At the level of a mean-field microkinetic model on RPBE//rev-vdW-DF2 (worse than guessing on published processes), a three-step thermal ALD cycle Ni(Me-amd)2 → CH3CH2I → H2 depositing Ni on Ni(111) (doses: 10 Pa for 2 s then 100 Pa for 10 s then 100 Pa for 10 s, with 5 s purges, Me-amd: N,N'-dimethylacetamidinate) (remark: this model missed its lab check; the model has no sink for the precursor's carbon, so any that stays limits growth; no growth of Ni; that may be false, as this functional puts deposition too far uphill) shows a net growth per cycle (GPC) of Ni at 100 °C of 0.00 atoms/nm², a net growth per cycle (GPC) of Ni at 200 °C of 0.00 atoms/nm², a net growth per cycle (GPC) of Ni at 300 °C of 0.00 atoms/nm² and a net growth per cycle (GPC) of Ni at 400 °C of 0.00 atoms/nm².

At the level of a mean-field microkinetic model on r2SCAN+rVV10//rev-vdW-DF2 (worse than guessing on published processes), thermal ALD of NiSi on Ni/Si-terminated NiSi(010) (axes b < a < c) from Ni(Me-amd)2, then SiHCl3, then H2 (doses: 10 Pa for 2 s then 100 Pa for 10 s then 100 Pa for 10 s, with 5 s purges, Me-amd: N,N'-dimethylacetamidinate) (remark: this model missed its lab check; growth from the precursor alone may be false; the precursor already loosens a ligand as it lands; the model has no sink for the precursor's carbon, so any that stays limits growth; saturation is unsure, as dense layers rebuild the surface; unlimited, CVD-like growth from an endless supply of gas, off the film's composition, with solid C favoured; the outcome rests on a by-product's vapour pressure, which is very unsure) shows a net growth per cycle (GPC) of Ni at 400 °C of 1000 atoms/nm² and a net growth per cycle (GPC) of Si at 400 °C of 5.0 atoms/nm².